Computed values

| crystal | system | method | remark | result |
|---|---|---|---|---|
| clean Si0.5Ge0.5(001)-2×1, strained to the lattice of Si (−2.0%) | reaction SiH3CH3(g) → SiH2CH3* + H* (dissociative adsorption; SiH2CH3 goes to the Si atom and H to the Ge atom) at the two atoms of one dimer (bare Si and bare Ge), 2.36 nm² cell | transition-state theory on r2SCAN+rVV10 | this method missed its lab check on barriers; one random arrangement of the alloy | log10 of the rate of crossing the barrier in s⁻¹ (from the gas at 1 Torr, per free site, 400 °C) 1.5; log10 of the rate of crossing the barrier in s⁻¹ (from the gas at 1 Torr, per free site, 600 °C) 1.6; log10 of the rate of crossing the barrier in s⁻¹ (from the gas at 1 Torr, per free site, 800 °C) 1.8; log10 of the rate of crossing the barrier in s⁻¹ (from the gas at 1 Torr, per free site, 1000 °C) 1.9; log10 of the rate constant of crossing the barrier in s⁻¹ (from the adsorbed state, 400 °C) 8.5; log10 of the rate constant of crossing the barrier in s⁻¹ (from the adsorbed state, 600 °C) 9.3 |
| Cl-covered Ge(001)-2×1 | reaction SiH4(g) + Cl* → H* + SiH3Cl(g) (exchange with a surface group; the two bonds swap partners) at a surface Ge atom, 2.56 nm² cell | transition-state theory on r2SCAN+rVV10 | not checked against measurements | log10 of the rate of crossing the barrier in s⁻¹ (from the gas at 1 Torr, per free site, 300 °C) -7.2; log10 of the rate of crossing the barrier in s⁻¹ (from the gas at 1 Torr, per free site, 400 °C) -5.6; log10 of the rate of crossing the barrier in s⁻¹ (from the gas at 1 Torr, per free site, 500 °C) -4.4 |
| Si(111), with one H on each top Si atom | etch step (*Si)3Si(NH2) + HCl(g) → (*Si)2SiCl(NH2) + *SiH (HCl breaking the Si-Si back bond), 1.15 nm² cell | transition-state theory on RPBE//r2SCAN+rVV10 | r2SCAN+rVV10 missed its lab check on barriers; a lower path may exist | log10 of the rate of crossing the barrier in s⁻¹ (from the gas at 1 Torr, per free site, 25 °C) -28.4; log10 of the rate of crossing the barrier in s⁻¹ (from the gas at 1 Torr, per free site, 250 °C) -15.2; log10 of the rate of crossing the barrier in s⁻¹ (from the gas at 1 Torr, per free site, 600 °C) -8.0 |
| hydroxylated α-cristobalite SiO$_2$(101) (4.9 OH/nm², single silanols) | etch step (*O)3SiBr + H2O(g) → (*O)2SiBr(OH) + *OH (H2O breaking the Si-O back bond), 1.63 nm² supercell | transition-state theory on RPBE//r2SCAN+rVV10 | r2SCAN+rVV10 missed its lab check on barriers; a lower path may exist | log10 of the rate of crossing the barrier in s⁻¹ (from the gas at 1 Torr, per free site, 25 °C) -27.7; log10 of the rate of crossing the barrier in s⁻¹ (from the gas at 1 Torr, per free site, 250 °C) -15.1; log10 of the rate of crossing the barrier in s⁻¹ (from the gas at 1 Torr, per free site, 600 °C) -8.2; log10 of the rate constant of crossing the barrier in s⁻¹ (from the adsorbed state, 25 °C) -21.5; log10 of the rate constant of crossing the barrier in s⁻¹ (from the adsorbed state, 250 °C) -7.2 |
| β-Si$_3$N$_4$(0001) with 6.0 × 10¹⁴ F/cm² and 6.0 × 10¹⁴ NH/cm² | etch step (*N)2(*NH)SiF + CH3F(g) → (*N)2SiF2 + *NH(CH3) (CH3F breaking the Si-N back bond (to *NH)), 1.50 nm² supercell | transition-state theory on HSE06-D3(BJ)//r2SCAN+rVV10 | r2SCAN+rVV10 missed its lab check on barriers; a lower path may exist | log10 of the rate of crossing the barrier in s⁻¹ (from the gas at 1 Torr, per free site, 25 °C) -61.6; log10 of the rate of crossing the barrier in s⁻¹ (from the gas at 1 Torr, per free site, 250 °C) -34.6; log10 of the rate of crossing the barrier in s⁻¹ (from the gas at 1 Torr, per free site, 600 °C) -20.0; log10 of the rate constant of crossing the barrier in s⁻¹ (from the adsorbed state, 25 °C) -56.4; log10 of the rate constant of crossing the barrier in s⁻¹ (from the adsorbed state, 250 °C) -27.6; log10 of the rate constant of crossing the barrier in s⁻¹ (from the adsorbed state, 600 °C) -12.2 |
| clean GaAs(001)(2×4)-β2 | reaction PH3(g) → PH2* + H* (dissociative adsorption; PH2 goes to the Ga atom and H to the As atom) at a threefold atom at the trench's edge and the dimer atom that it bears (bare Ga and bare As), surface cell area 2.55 nm² | transition-state theory on RPBE//r2SCAN+rVV10 | r2SCAN+rVV10 missed its lab check on barriers | log10 of the rate of crossing the barrier in s⁻¹ (from the gas at 1 Torr, per free site, 400 °C) -4.6; log10 of the rate of crossing the barrier in s⁻¹ (from the gas at 1 Torr, per free site, 550 °C) -3.2; log10 of the rate of crossing the barrier in s⁻¹ (from the gas at 1 Torr, per free site, 700 °C) -2.3 |
| fluorinated monoclinic ZrO2(-111), with 18.0 F per nm² | ligand transfer F* + SiHCl(CH3)2 → Cl* + SiHF(CH3)2, which hands Cl to a top Zr atom (originally bonded to 5 F and 3 O), 1.33 nm² cell | transition-state theory on rev-vdW-DF2//r2SCAN+rVV10 | r2SCAN+rVV10 missed its lab check on barriers; a lower path may exist; the starting site has a lower form; the surface is metastable, as it has a lower form | log10 of the rate of crossing the barrier in s⁻¹ (from the gas at 1 Torr, per free site, 150 °C) -12.3; log10 of the rate of crossing the barrier in s⁻¹ (from the gas at 1 Torr, per free site, 250 °C) -9.9; log10 of the rate of crossing the barrier in s⁻¹ (from the gas at 1 Torr, per free site, 350 °C) -8.2; log10 of the rate constant of crossing the barrier in s⁻¹ (from the adsorbed state, 150 °C) -5.5; log10 of the rate constant of crossing the barrier in s⁻¹ (from the adsorbed state, 250 °C) -2.1; log10 of the rate constant of crossing the barrier in s⁻¹ (from the adsorbed state, 350 °C) 0.2 |
| clean GaN(0001)-2×2 with Ga adatoms | reaction NH3(g) → NH2* + H* (dissociative adsorption; NH2 goes to the Ga rest atom and H to the Ga adatom) at an adatom and the nearest rest atom (bare Ga and bare Ga), 1.05 nm² cell | transition-state theory on RPBE//r2SCAN+rVV10 | r2SCAN+rVV10 missed its lab check on barriers | log10 of the rate of crossing the barrier in s⁻¹ (from the gas at 1 Torr, per free site, 700 °C) 1.6; log10 of the rate of crossing the barrier in s⁻¹ (from the gas at 1 Torr, per free site, 900 °C) 1.8; log10 of the rate of crossing the barrier in s⁻¹ (from the gas at 1 Torr, per free site, 1100 °C) 2.0; log10 of the rate constant of crossing the barrier in s⁻¹ (from the adsorbed state, 700 °C) 7.3; log10 of the rate constant of crossing the barrier in s⁻¹ (from the adsorbed state, 900 °C) 8.2; log10 of the rate constant of crossing the barrier in s⁻¹ (from the adsorbed state, 1100 °C) 8.9 |
| monoclinic HfO$_2$($\bar{1}$11) with hydroxyl coverages of 2.3 OH/nm² (terminal) and 2.3 OH/nm² (bridging) | reaction O-MoO2Cl* + H2O → O-MoO2(OH)* + HCl (co-reactant's ligand exchange; following O-H* + MoO2Cl2 → O-MoO2Cl* + HCl; the grafted Mo is bonded to two O of the surface), surface cell area 1.31 nm² | transition-state theory on rev-vdW-DF2//r2SCAN+rVV10 | r2SCAN+rVV10 missed its lab check on barriers; a higher saddle may lie on the way; the barrier may be largely the molecule's release from another site | log10 of the rate of crossing the barrier in s⁻¹ (from the gas at 1 Torr, per free site, 300 °C) -0.9; log10 of the rate of crossing the barrier in s⁻¹ (from the gas at 1 Torr, per free site, 400 °C) -0.4; log10 of the rate constant of crossing the barrier in s⁻¹ (from the adsorbed state, 100 °C) -7.7; log10 of the rate constant of crossing the barrier in s⁻¹ (from the adsorbed state, 200 °C) -3.3; log10 of the rate constant of crossing the barrier in s⁻¹ (from the adsorbed state, 300 °C) -0.4; log10 of the rate constant of crossing the barrier in s⁻¹ (from the adsorbed state, 400 °C) 1.7 |
| unmodified anatase TiO$_2$(001) | etch step CH3Cl(g) → CH3 (on 1 O) + Cl (on 1 Ti) (CH3Cl breaking its C-Cl bond), surface unit cell of 1.28 nm² | transition-state theory on r2SCAN+rVV10 | not checked against measurements | log10 of the rate of crossing the barrier in s⁻¹ (from the gas at 1 Torr, per free site, 25 °C) -3.0; log10 of the rate of crossing the barrier in s⁻¹ (from the gas at 1 Torr, per free site, 250 °C) -1.0; log10 of the rate of crossing the barrier in s⁻¹ (from the gas at 1 Torr, per free site, 600 °C) 0.3; log10 of the rate constant of crossing the barrier in s⁻¹ (from the adsorbed state, 25 °C) -1.9; log10 of the rate constant of crossing the barrier in s⁻¹ (from the adsorbed state, 250 °C) 4.1; log10 of the rate constant of crossing the barrier in s⁻¹ (from the adsorbed state, 600 °C) 7.3 |
| 2×1-reconstructed Si(001), otherwise H-terminated | reaction SiHCl3(g) → SiHCl2* + Cl* (dissociative adsorption; SiHCl2 goes to the C atom and Cl to the Si atom) at the two atoms of one dimer (bare Si and bare C), surface cell area 2.36 nm² | transition-state theory on RPBE//r2SCAN+rVV10 | r2SCAN+rVV10 missed its lab check on barriers | log10 of the rate of crossing the barrier in s⁻¹ (from the gas at 1 Torr, per free site, 400 °C) -4.2; log10 of the rate of crossing the barrier in s⁻¹ (from the gas at 1 Torr, per free site, 600 °C) -2.8; log10 of the rate of crossing the barrier in s⁻¹ (from the gas at 1 Torr, per free site, 800 °C) -2.0; log10 of the rate of crossing the barrier in s⁻¹ (from the gas at 1 Torr, per free site, 1000 °C) -1.4 |
| H-passivated AlN(0001) | reaction AlCl3(g) + H* → AlCl2* + HCl(g) (exchange with a surface group; the molecule's Cl atom bonds to the surface group's H atom, and the rest of the molecule stays on the surface) at a surface Al atom, three out of four top-layer atoms carry H, 1.00 nm² simulation cell | transition-state theory on RPBE//r2SCAN+rVV10 | not checked against measurements; a higher saddle may lie on the way; a lower path may exist; the barrier may be largely the molecule's release from another site | log10 of the rate of crossing the barrier in s⁻¹ (from the gas at 1 Torr, per free site, 1100 °C) -1.4; log10 of the rate of crossing the barrier in s⁻¹ (from the gas at 1 Torr, per free site, 1350 °C) -0.8; log10 of the rate of crossing the barrier in s⁻¹ (from the gas at 1 Torr, per free site, 1600 °C) -0.4; log10 of the rate constant of crossing the barrier in s⁻¹ (from the adsorbed state, 1100 °C) 5.3; log10 of the rate constant of crossing the barrier in s⁻¹ (from the adsorbed state, 1350 °C) 6.6; log10 of the rate constant of crossing the barrier in s⁻¹ (from the adsorbed state, 1600 °C) 7.6 |
| bare (010) surface of α-MoO$_3$ | ligand transfer O* + SOCl2 → O-SOCl* + Cl*, which hands Cl to a top Mo atom (originally bonded to 6 O), surface unit cell of 1.29 nm² | transition-state theory on r2SCAN+rVV10 | not checked against measurements; a lower path may exist; the slab may be too thin | log10 of the rate of crossing the barrier in s⁻¹ (from the gas at 1 Torr, per free site, 150 °C) -18.7; log10 of the rate of crossing the barrier in s⁻¹ (from the gas at 1 Torr, per free site, 250 °C) -15.1; log10 of the rate of crossing the barrier in s⁻¹ (from the gas at 1 Torr, per free site, 350 °C) -12.6; log10 of the rate constant of crossing the barrier in s⁻¹ (from the adsorbed state, 150 °C) -10.2; log10 of the rate constant of crossing the barrier in s⁻¹ (from the adsorbed state, 250 °C) -6.1; log10 of the rate constant of crossing the barrier in s⁻¹ (from the adsorbed state, 350 °C) -3.3 |
| H-passivated Si(001)-(2×1) with one P atom immediately below the reaction site | reaction PH3(g) + H* → PH2* + H2(g) (exchange with a surface group; the two bonds swap partners) at a surface Si atom, surface cell area 2.36 nm² | transition-state theory on rev-vdW-DF2//r2SCAN+rVV10 | not checked against measurements | log10 of the rate of crossing the barrier in s⁻¹ (from the gas at 1 Torr, per free site, 400 °C) -8.4; log10 of the rate of crossing the barrier in s⁻¹ (from the gas at 1 Torr, per free site, 600 °C) -5.6; log10 of the rate of crossing the barrier in s⁻¹ (from the gas at 1 Torr, per free site, 800 °C) -3.7; log10 of the rate of crossing the barrier in s⁻¹ (from the gas at 1 Torr, per free site, 1000 °C) -2.4 |
| bare amorphous InGaZnO4 | reaction H2 → H* + H* (dissociative adsorption), 1.16 nm² cell | transition-state theory on HSE06-D3(BJ)//r2SCAN+rVV10 | r2SCAN+rVV10 missed its lab check on barriers; one patch of a glass that a learned potential made | log10 of the rate of crossing the barrier in s⁻¹ (from the gas at 1 Torr, per free site, 100 °C) 3.3; log10 of the rate of crossing the barrier in s⁻¹ (from the gas at 1 Torr, per free site, 200 °C) 3.4; log10 of the rate of crossing the barrier in s⁻¹ (from the gas at 1 Torr, per free site, 300 °C) 3.4; log10 of the rate of crossing the barrier in s⁻¹ (from the gas at 1 Torr, per free site, 400 °C) 3.4; log10 of the rate constant of crossing the barrier in s⁻¹ (from the adsorbed state, 100 °C) 9.0; log10 of the rate constant of crossing the barrier in s⁻¹ (from the adsorbed state, 200 °C) 9.6 |
| Ir(111), with a quarter layer of O in fcc hollows (2×2) | etch step HF(g) → F (on 1 Ir) + H (on 1 O) (HF splitting its H-F bond, starting over Ir and O), 1.02 nm² cell | transition-state theory on RPBE//r2SCAN+rVV10 | not checked against measurements | log10 of the rate of crossing the barrier in s⁻¹ (from the gas at 1 Torr, per free site, 25 °C) -2.3; log10 of the rate of crossing the barrier in s⁻¹ (from the gas at 1 Torr, per free site, 250 °C) -0.2; log10 of the rate of crossing the barrier in s⁻¹ (from the gas at 1 Torr, per free site, 600 °C) 0.9 |